When Sc3GaO6 (R-3, rhombohedral) is calculated with Boltzmann equation in r²SCAN, the ratio of coherence conductivity κ_c to total lattice thermal conductivity κ_L at 300 K (BTE with the r2SCAN functional) is 6.36 %, the ratio of κ_L in the most conductive direction to that in the least conductive at 300 K (Boltzmann transport, r²SCAN) is 1.09, the smallest eigenvalue of the κ_L tensor at 300 K (r2SCAN-BTE) is 12.03 W/m-K, the mean relative spectral width of the phonon modes at 300 K from Boltzmann transport theory at the r²SCAN level is 1.53 % and the average lattice thermal conductivity at 300 K from the Boltzmann transport equation with r2SCAN is 12.73 W/m-K.

When MgBeSe2 (I-42d, tetragonal) is calculated with r²SCAN+rVV10, the net spin moment is 0.00 μB per atom.

We ran r²SCAN on the (10-10) surface of hcp Dy (P63/mmc, hexagonal) and found that its surface energy is 1.10 J m-2.

When CuIn2AsSe2 (I-4m2, tetragonal) is calculated with Boltzmann equation in r²SCAN+rVV10, the ratio of coherence conductivity κ_c to total lattice thermal conductivity κ_L at 300 K (BTE with the r2SCAN functional) is 1.45 % and the mean relative spectral width of the phonon modes at 300 K from Boltzmann transport theory at the r²SCAN level is 2.73 %.

When ordered Mg0.75Zn0.25O (Pmn21, orthorhombic) is calculated with HSE06, the calculated minimum direct energy gap is 4.52 eV.

We ran r²SCAN+U on CaHoV2O6 (P21, monoclinic) and found that its formation enthalpy is -3.15 eV per atom.

When InSiSb (Imm2, orthorhombic) is calculated with r²SCAN+rVV10, the phonon mean-free-path at a normalised accumulated thermal conductivity of 0.5 at 300 K (Peierls–Boltzmann equation, r²SCAN) is 118.3 nm and the τ_4ph⁻¹/τ_tot⁻¹ for heat-carrying modes (r2SCAN-BTE, T = 300 K) is 17.9 %.

When TlYTe2 (R-3m, rhombohedral) is calculated with HSE06, the calculated minimum direct energy gap is 1.91 eV.

We ran HSE06 on ZnGaAlO4 (Imma, orthorhombic) and found that its lattice thermal conductivity (LTC) along the highest-LTC direction, HSE06-BTE, 300 K is 24.40 W/m-K.

When the (001) surface of HoIrSi2 (Cmcm, orthorhombic) is calculated with r²SCAN, the surface energy is 1.41 J m-2.

When the (105) surface of Sc4ZrN5 (Immm, orthorhombic) is calculated with r²SCAN, the work function Φ is 2.41 eV.

We ran HSE06 on Y2Mo3O12 (Pba2) and found that its net spin moment is 0.00 μB per atom.

We ran r²SCAN on KSn2 (P63/mmc) and found that its phonon-limited resistivity at 300 K along the most conductive direction (r2SCAN) is 39.78 micro-ohm cm.

When Ta4N5 (I4/m) is calculated with r²SCAN, the T_vis (daylight, 200 nm thick film) is 0.00 %, the plasmonic quality factor −ε_1/ε_2 at 555 nm is 0.31, the reflectance R at λ = 555 nm is 67 % and the absolute reflectance anisotropy between polarizations at 555 nm is 8 points.

We ran r²SCAN on CaScTl (P63/mmc, hexagonal) and found that its calculated band gap is 0.00 eV.

We ran HSE06 on MgSnAsP (I212121, orthorhombic) and found that its calculated minimum direct energy gap is 1.72 eV.

When chalcopyrite ZnSiP2 (temperature: 300, mass of: Zn, mass: 112.4) is calculated with Boltzmann equation in r²SCAN+rVV10, with Zn's mass set to 112.4, the directionally averaged κ_L at 300 K from the r2SCAN phonon BTE with one element's mass altered is 24.72 W/m-K, the lattice thermal conductivity along the most conductive direction at 300 K (BTE, r2SCAN, atomic mass of one element changed) is 24.83 W/m-K, the r2SCAN BTE phonon thermal conductivity κ_ph in the direction of poorest heat conduction at 300 K, with one element assigned a different mass is 24.49 W/m-K, the lattice thermal conductivity anisotropy κ_max/κ_min at 300 K with one element's mass changed (BTE, r2SCAN) is 1.01, the orientationally averaged lattice thermal conductivity κ_l at 300 K with monoisotopic elements and mass substitution on one species (Peierls–Boltzmann equation, r2SCAN) is 25.99 W/m-K and the mean relative phonon linewidth at 300 K (BTE, r2SCAN, one element's mass changed) is 0.67 %.

When orthorhombic BeSiN2 is calculated with HSE06, the calculated minimum direct energy gap is 6.68 eV.

We ran Meep, on r²SCAN+U with the gap of HSE06 on MnV2O5 (Cmcm, orthorhombic) (gap: HSE06, wavelength: 193, period: 100, width: 30, height: 200) and found that its polarization extinction ratio (PER) of the wire grid at 193 nm is 45.5 dB and its WGP transmittance at 193 nm is 19 %.

We ran RPBE on ScHfGe4 (Amm2, orthorhombic) (compare: mixture) and found that its RPBE equilibrium volume is 18.79 A^3/atom and its RPBE formation energy is -0.487 eV per atom.

When the (0001) surface of hexagonal Co2Ge is calculated with r²SCAN, the work function Φ is 4.35 eV.

When LiScGe2O6 (Pbca) is calculated with r²SCAN, the modulus of rigidity is 54 GPa and the Young's modulus is 135 GPa.

We ran r²SCAN on Y2MnSi2 (C2/m, monoclinic) and found that its incompressibility is 88 GPa.

When TaNb2C2 (C2/c, monoclinic) is calculated with r²SCAN, the modulus of rigidity is 138 GPa and the Young's modulus is 348 GPa.

We ran r²SCAN+rVV10 on β-Bi2O3 and found that its calculated density is 9.20 g cm⁻³, its energy relative to competing phases is 15 meV per atom and its cohesion energy is 4.03 eV per atom. Experiment gives it a density of 9.14 g/cm³ (β, tetragonal). Experiment gives Bi2O3 (P21/c) a cohesive energy of 1735.6 kJ/mol, or 3.5977 eV per atom (298 K, enthalpy of atomisation at 298.15 K).

We ran r²SCAN+rVV10 on BaLaO (P4/nmm) (remark: the magnetic order is undecided) and found that its net spin moment is 0.23 μB per atom.

We ran r²SCAN on Y3Au7Si4 (C2/m, monoclinic) and found that its modulus of rigidity is 45 GPa and its Young's modulus is 121 GPa.

We ran r²SCAN on PrAsO4 (I41/amd, tetragonal) and found that its formation enthalpy is -2.55 eV per atom.

We ran r²SCAN, for the best-conducting or the mean polarisation on Ni4SiB (P21/m, monoclinic) (remark: above a zero of ε1 at 0.79 eV that is too damped to count) and found that its lowest plasmon energy for the most conductive or the average polarisation is 20.34 eV.

We ran AMSET, without screening, in r²SCAN with spin-orbit coupling on CdAlSbTe (R3m) (temperature: 900, carriers: electrons, doping: 19) and found that its AMSET-predicted Seebeck coefficient α at 900 K for 10¹⁹ cm⁻³ electron doping is -442 μV/K.

We ran Meep, on r²SCAN on LuMn4Al8 (I4/mmm) and found that its dense L/S contrast of the mask is 91.6 % and its reticle-induced offset in best focus between two pitches is 10.9 nm.

When BiSbTe3 (R3m, rhombohedral) is calculated with rev-vdW-DF2, the calculated density is 7.01 g cm⁻³ and the energy relative to competing phases is 3 meV per atom.